Computed values

Task: estimate the PET-OMAD-S (machine-learned potential) result for cubic AlP (-1.5% isotropic strain within the (111) plane).
Answer: orientation-averaged phonon thermal conductivity at 300 K 87.04 W/m·K, lattice thermal conductivity κ⊥ (normal to c) at 300 K 84.86 W/m·K, lattice thermal conductivity in the c direction at 300 K 91.41 W/m·K and isotropic average of the lattice thermal conductivity tensor at 300 K in the absence of isotopic disorder 87.04 W/m·K
As measured, unstrained AlP (F-43m) has a thermal conductivity of 0.9 W/(cm K) (300 K). As measured, unstrained AlP (sphalerite, F-43m) has a thermal conductivity of 92 W/(m K) (300 K).

Q: What does PET-OMat-S (machine-learned potential) give for Ru4CoAl5 (P4/mmm)?
A: The formation energy per atom is -0.62 eV atom⁻¹.

Task: estimate the DFT (PBEsol) result for ZnCd2Se3 (P3m1) (-1% uniaxial strain along [0001]).
Answer: elastic strain energy 0.581 meV atom⁻¹ and axial stress under uniaxial loading (tensile positive) -0.708 GPa

Q: What does DFT (PBEsol) give for Ti2MoSi6 (C222)?
A: The resistivity ρ at 300 K is 16.5 micro-ohm cm.